- the reaction SiH3CH3* → SiH2CH3* + H* on Ni/Si-terminated NiSi(111) precovered with 1.9 (EtCp) per nm², 1.54 nm² cell: harmonic transition-state theory on r2SCAN+rVV10//rev-vdW-DF2 (remark: the same calculation in rev-vdW-DF2 missed its lab check on clean surfaces' barriers; any barrier to entering the layer is left out; no saddle was found on the path) log10 of the reaction probability per collision from the gas (300 °C, if the layer doesn't block it) -0.1
- HfO2 (space group Pca2_1, no. 29), point defect Ti_Hf, charge -1, spin 1/2, about C1 symmetry, nucleus: Hf with 7 O at 2.05 to 2.27 Å, 3.54 Å from the atom with the most spin: r2SCAN on HSE06 geometries (remark: hardly checked against measurements for such a metal; the electron may be partly the host's own; the isotropic part lacks core polarization) isotropic ¹⁷⁷Hf hyperfine coupling a 5.18 MHz, axial ¹⁷⁷Hf hyperfine coupling b (A∥ = a + 2b) 0.20 MHz
- gas-phase reaction TiI4 + CH3SH → Ti(CH3S)I3 + HI: ωB97X-D3(BJ) Ti-I distance (reacting bond in the first reactant) 2.49 Å, Ti-I Mayer bond order (reacting bond in the first reactant) 1.33, Hirshfeld charge on the Ti in the first reactant 0.17 e, H-S distance (reacting bond in the second reactant) 1.34 Å, H-S Mayer bond order (reacting bond in the second reactant) 0.98
- thermal ALD of Ru on Ru(10-11) from Ru(dmpd)2, then O3, doses: 10 Pa for 2 s then 100 Pa for 10 s, with 5 s purges, dmpd: 2,4-dimethylpentadienyl: a mean-field microkinetic model on optB88-vdW//rev-vdW-DF2 (worse than guessing on published processes) (remark: this model missed its lab check; the model has no sink for the precursor's carbon, so any that stays limits growth; saturation is unsure, as dense layers rebuild the surface; self-limited growth) net Ru growth per cycle (200 °C) 1.2 atoms/nm², net Ru growth per cycle (300 °C) 0.92 atoms/nm², net Ru growth per cycle (400 °C) 1.0 atoms/nm²
- amorphous phase of In-Ga-Zn-O with 3:1:1 cation stoichiometry, O atom (bonded to 2 In, 1 Ga and 1 Zn; 3.50 Å from the defect) at an O vacancy with one H 2.7 Å away (charge -1; as H on metal; the missing O was bonded to 4 In; the metals nearest to the vacant site are In at 1.9 Å, In at 2.3 Å, In at 2.6 Å, In at 2.7 Å and In at 2.8 Å): r2SCAN meta-GGA (remark: such values missed their lab check; a learned potential made the glass; it may ionize in a larger cell; metals trap two of the electrons, and in HSE06 such forms are almost never as stable as charge +1) quadrupole coupling C_Q of ¹⁷O 3.02 MHz, field-gradient asymmetry η 0.49
- the reaction Al(CH3)2ClF* → Al(CH3)ClF* + CH3* on Al/Ru-terminated RuAl(110): harmonic transition-state theory on r2SCAN+rVV10//rev-vdW-DF2 (remark: the same calculation in rev-vdW-DF2 missed its lab check on barriers; the barrier may be too low, as DFT didn't follow the whole path; the slab's lower magnetic state isn't used) log10 of the backward rate constant in s⁻¹ (300 °C, per site at unit coverages) 5.1
- the aqueous cleavage of the Si-O bond of Si(C6H5)(OH)2-OSiH3 (a cluster model of a low-k film or a silane's monolayer) by HF, 3 further explicit waters, etchant at 1 mol/L, associative path: ωB97M-V/C-PCM//B3LYP-D4 (remark: this method missed its lab check) Gibbs energy barrier at 25 °C (largest rise from the reactants or any minimum reached first) 62.2 kJ/mol, log10 of the Eyring rate per bond in s⁻¹ (25 °C, 1 mol/L of etchant) 1.9
- In4NiCa (space group Cmcm, no. 63): RPBE + Boltzmann transport (remark: the same calculation in r2SCAN missed its lab check) phonon-limited resistivity at 295 K (along a) 12.7 μΩ cm, phonon-limited resistivity at 295 K (along b) 22.5 μΩ cm, phonon-limited resistivity at 295 K (along c) 18.2 μΩ cm, phonon-limited resistivity at 295 K (averaged over directions) 16.8 μΩ cm
- (110) face of bare tantalum, ordered monolayer of the carboxylic acid C12H25NO2 (R-COOH → RCOO* + ½ H2, R = 11-aminoundecyl), 3.72 molecules per nm², 2 per cell: rev-vdW-DF2 (remark: not checked against measurements) work function of the uncoated surface 5.06 eV
- BAs (F-43m) with Sn on 6.25% of the B sites (2.3×10²¹ cm⁻³), periodic array of neutral dopants, at the undoped r2SCAN lattice, no spin-orbit coupling: HSE06 on r2SCAN geometries (remark: not checked against measurements) shift of the valence band edge on doping (aligned at the host's cores) 0.023 eV, spectral weight kept by the valence band edge 92 %, share of the valence band edge on Sn 6.4 %, shift of the conduction band edge on doping (aligned at the host's cores) -0.254 eV, spectral weight kept by the conduction band edge 93 %, share of the conduction band edge on Sn 10 %
- ZrSiO4 (space group I4_1/amd, no. 141), P_Si–Va_Zr pair, charge 0, spin 1/2, about C1 symmetry, nucleus: Zr with 8 O at 1.97 to 2.38 Å, 2.38 Å from the atom with the most spin: HSE06 hybrid DFT (remark: this charge is never the stable one; the isotropic part lacks core polarization) axial ⁹¹Zr hyperfine coupling b (A∥ = a + 2b) 0.32 MHz
- quartz (SiO2) (space group P3_221, no. 154), Zr_Si–Cu_i pair, charge 0, spin 1/2, about C1 symmetry, nucleus: Zr with 4 O at 1.93 to 2.00 Å and 1 Cu at 2.61 Å, part of the defect, 2.61 Å from the atom with the most spin: DD-PBE0 on HSE06 geometries (remark: hardly checked against measurements for such a metal; this charge is never the stable one; the isotropic part is numerically unsure by about 3 MHz; the isotropic part lacks core polarization) isotropic ⁹¹Zr hyperfine coupling a -172 MHz
- bare Cu(111) slab, one impact of a neutral 75 eV Ar atom, incident along the normal, aimed at a point 0.1 Å from the middle of the widest gap between the top atoms, on a line that passes 1.36 Å from Cu at the top and 1.47 Å from Cu at the top, slab at 0 K, depths below the host's highest atom, negative above it: r2SCAN molecular dynamics (remark: one trajectory, not a mean) kinetic energy of the projectile (at 0.7 fs) 75.03 eV, kinetic energy of the projectile (at 4.1 fs) 74.93 eV, kinetic energy of the projectile (at 7.5 fs) 74.55 eV, kinetic energy of the projectile (at 11 fs) 72.95 eV, kinetic energy of the projectile (at 14.5 fs) 67.00 eV, kinetic energy of the projectile (at 18.2 fs) 50.47 eV
- amorphous phase of In-Ga-Zn-O with 5:1:6 cation stoichiometry, In atom (bonded to 6 O; 3.03 Å from the defect) at an O vacancy with one H 3.7 Å away (charge -1; as H on metal; the missing O was bonded to 2 In and 2 Zn; the metals nearest to the vacant site are Zn at 1.8 Å, In at 2.0 Å, Zn at 2.3 Å, In at 2.7 Å and In at 3.4 Å): HSE06 on r2SCAN geometries (remark: such values missed their lab check, which had only other elements; a learned potential made the glass; it may ionize in a larger cell; metals trap two of the electrons, and in HSE06 such forms are almost never as stable as charge +1) quadrupole coupling C_Q of ¹¹⁵In 183 MHz
- a 4-atom Mn cluster on Ir(111), lowest heaped or upright form: r2SCAN+rVV10 shortest Mn-Mn distance within the cluster 2.65 Å, shortest distance to a surface Ir atom 2.50 Å, net Bader charge on the cluster 1.95 e, net Hirshfeld spin moment on the cluster 9.0 μB, adhesion energy against the free cluster frozen in this shape (positive if bound) 9.81 eV
- iPr-dad adsorbed on Al-terminated NiAl(100), iPr-dad: 1,4-diisopropyl-1,4-diazabutadiene: rev-vdW-DF2 (remark: this method missed its lab check) adsorption energy (negative if bound) -4.16 eV, formation energy (against CH4(g), NH3(g) and H2(g)) 4.13 eV
- wurtzite ZnO(10-10) bearing 11.9 F per nm² after fluorination, surface Zn atom (bonded to 2 O and F, and to F of the adsorbate; 2.6 Å below the adsorbate-free surface's top heavy atom) beside reacted MoF6 (split into F5MoO (with O from the slab, on Zn) and F (on Zn)), coverage 0.75 per nm²: r2SCAN+rVV10 (remark: the surface is metastable, as it has a lower form; other products may be lower) shortest bond length Zn-O 1.88 Å, longest bond length Zn-O 2.00 Å, bond length Zn-F 2.01 Å, bond length Zn-F (to the adsorbate) 2.00 Å
- amorphous GaZnO_x (Ga/Zn = 1/1), Ga atom (bonded to 4 O; to 5 O without the defect; 2.75 Å from the defect) at interstitial H (charge -1; as a hydroxyl; nearest metals Ga at 2.5 Å, Zn at 2.6 Å, Zn at 2.7 Å, Ga at 2.7 Å and Ga at 3.6 Å): r2SCAN meta-GGA (remark: not checked against measurements; a learned potential made the glass; metals trap two of the electrons; includes a lasting rearrangement of the glass; without the cell's charged background, about 0.2 eV higher per unit of positive charge; with the core hole its sign may differ) initial-state Ga 1s binding-energy shift (relative to its element's mean in the defect-free film) 0.31 eV, initial-state Ga 1s binding-energy shift (relative to the same atom without the defect) 0.60 eV
- tetragonal TiSrO3, point defect Cd_Ti, charge -1, spin 1/2, about C1 symmetry, nucleus: O with 2 Ti at 1.89 to 2.06 Å and 2 Sr at 2.72 to 2.74 Å, 2.69 Å from the atom with the most spin: DD-PBE0 on HSE06 geometries (remark: this charge is never the stable one; some of the distortion may be the host's own) isotropic ¹⁷O hyperfine coupling a -8.01 MHz, axial ¹⁷O hyperfine coupling b (A∥ = a + 2b) -8.76 MHz, net spin on the atom (in its Voronoi cell) 0.052 electrons
- CuBr(110), reaction Cu* + Br* + PMe3(g) → Cu vacancy + CuBr(PMe3)(g) at a top Cu atom (originally bonded to 3 Br), 1.78 nm² cell: r2SCAN+rVV10 (remark: not checked against measurements; the whole slab distorted, so it may not be the real surface) overall reaction energy per atom removed 0.30 eV
- amorphous SiOCN with 11% H (modelled as Si40O40N18C10H14), reaction Si-O + H2S → Si-SH + H-O of one molecule with one Si-O bond, at one 1.63 Å bond picked for a low transition state, with the attacked Si bonded to 4 O, and the leaving O to 2 Si at an angle of 144° to the bond, with the molecule beside it, before it reacts: r2SCAN+rVV10 (remark: the glass is a bond-switching model) Bader charge of the attacked Si 3.26 e, Bader charge of the leaving O -1.63 e, Bader charge of the molecule's S 0.02 e, Bader charge of the transferred H 0.00 e
- Si(100)-(2×1) with every dimer capped by one OH and one H, the OH groups aligned on one side of the row, In atom (bonded to 3 Cl, and to O of the surface) of intact adsorbed InCl3, coverage 0.85 per nm²: r2SCAN ΔSCF on r2SCAN+rVV10 geometries (remark: not checked against measurements; the surface is metastable, as it has a lower form) initial-state part of the In 3d5/2 shift (relative to In bonded to 3 Cl in gaseous InCl3) -1.35 eV
- amorphous In-Zn oxide (In:Zn = 1:2), Zn atom (neighbours O at 2.00, 2.03, 2.13, 2.18 and 2.23 Å; nearest metal Zn at 2.59 Å; 1.83 Å from the defect) at an O vacancy with one H 2.7 Å away (charge 0; as H on metal; the missing O was bonded to 1 In and 3 Zn; the metals nearest to the vacant site are Zn at 1.8 Å, Zn at 1.9 Å, Zn at 1.9 Å, In at 2.6 Å and In at 2.9 Å): HSE06 on r2SCAN geometries (remark: a learned potential made the glass; it may ionize in a larger cell; this form is never the stable one in HSE06) net s spin on the atom (in its PAW sphere) 0.008 electrons, net p spin on the atom (in its PAW sphere) 0.011 electrons, net d spin on the atom (in its PAW sphere) 0.012 electrons
- hydroxylated α-Al2O3(1-102), with 4.1 terminal OH and 4.1 bridging OH per nm², band of the O-H stretch of weakly hydrogen-bonded OH bonded to Al (one mode per cell) at the reacting site after the step O-H* + HfCl4 → O-HfCl3* + HCl, 1.2 nm² cell: rev-vdW-DF2 (remark: such values missed their lab check in r2SCAN+rVV10; the product may have lower forms) harmonic wavenumber 3709 cm-1
- the reaction SiH2Cl2* → SiH2Cl* + Cl* on Si-terminated Mo3Si(110) precovered with 14.8 F per nm², 1.35 nm² cell: harmonic transition-state theory on rev-vdW-DF2 (remark: this method missed its lab check on clean surfaces' barriers; the surface itself rearranges; the layer rearranges into a lower form than its reference; it may split as it lands; the layer has a lower arrangement that the search missed; counts from the reactant's rearranged layer; the top may be too high, as its layer is in a higher form than the reactant's; may include a further rebuilding of the surface) log10 of the forward rate constant in s⁻¹ (200 °C) -13.1, log10 of the forward rate constant in s⁻¹ (300 °C) -8.8, log10 of the forward rate constant in s⁻¹ (400 °C) -5.8
- B/P co-doped amorphous silica (3 B and 2 P per 14 Si, Si28B6P4O75 supercell), reaction B-O + CH3OH → B-OCH3 + H-O of one molecule with one B-O bond, at one 1.38 Å bond picked for a low transition state, with the attacked B bonded to 3 O, and the leaving O to 1 B and 1 Si at an angle of 127° to the bond: rev-vdW-DF2 on r2SCAN+rVV10 geometries (remark: the same calculation in r2SCAN+rVV10 missed its lab check on reaction energies; the glass is a bond-switching model) reaction energy (from the free gas and the empty glass, negative if favourable) -0.58 eV
- SiO2/4H-SiC (polar faces), Si atom (bonded to 3 O at 1.60 to 1.66 Å and 1 C at 2.03 Å; 1.2 Å from the defect's centre; 1.1 Å into the amorphous SiO2 from the interface at the C face (000-1) of 4H-SiC) at an O vacancy (charge 0; 0.7 Å into the amorphous SiO2 from the interface at the C face (000-1) of 4H-SiC) in a stack: HSE06 hybrid DFT (remark: one small model of the interface) intrinsic-atomic-orbital (IAO) charge of Si (ground state) 1.62 e
- SiH3N(CH3)2* → SiH2N(CH3)2* + H* elementary reaction on Si-terminated PtSi ((011) facet, axes b < a < c) with an F precoverage of 5.1 per nm², 1.58 nm² cell: harmonic transition-state theory on rev-vdW-DF2 (remark: this method missed its lab check on clean surfaces' barriers; the surface itself rearranges; the layer rearranges into a higher form than its reference, and a lower one may exist; DFT didn't follow the whole path; may be too fast, as any rise to the separated fragments isn't counted) log10 of the forward rate constant in s⁻¹ (200 °C) 7.4, log10 of the forward rate constant in s⁻¹ (300 °C) 8.1, log10 of the forward rate constant in s⁻¹ (400 °C) 8.6
- clean (110) surface of tungsten, C atom (bonded to 3 H and Al, and to W of the surface; one of 3 alike) of intact adsorbed AlMe3, coverage 0.88 per nm²: RPBE ΔSCF on r2SCAN+rVV10 geometries (remark: its lab check passed, but had no case like this; at best metastable, as a reacted form is lower) core-level C 1s binding energy (from the Fermi level, calibrated to one measured line) 283.44 eV
- gaseous SiH2(PMe3), name: dihydrido(trimethylphosphine)silicon: G0W0@ωB97X-D3(BJ)//ωB97X-D3(BJ) (remark: not checked against measurements) binding energy of occupied level 11 (counted from the highest, with levels of like energy grouped) 23.2 eV, binding energy of occupied level 12 (counted from the highest, with levels of like energy grouped) 25.1 eV
- amorphous HfO2 on amorphous In3GaZn2O8, O atom (bonded to 4 Hf at 2.10 to 2.17 Å; 3.4 Å from the defect's centre; 5.7 Å into the amorphous HfO2 from the interface) at interstitial H (charge +1; 5.6 Å into the amorphous HfO2 from the interface) in a stack: HSE06 ΔSCF (remark: atoms' shifts narrowly missed their lab check; one small model of the interface) core-level O 1s binding-energy shift (relative to the mean line inside the amorphous HfO2 without the defect) 0.66 eV
- aqueous complexation reaction [Ce(H2O)8]³⁺ + C2H4NO2⁻ = [Ce(C2H4NO2)(H2O)6]²⁺ + 2 H2O, ligand, in any protonation state: acetohydroxamate: PBE0-D3(BJ)/SMD//B3LYP-D4 with 12 explicit outer waters (remark: the same calculation in ωB97M-V/SMD missed its lab check; the method's mean absolute error on like measurements is 3.3 log units) log10 of the binding constant at 25 °C 7.8